First-principles data

r2SCAN predicts that Cr4GeSe8 in F-43m has an a-axis length of 10.49 Å.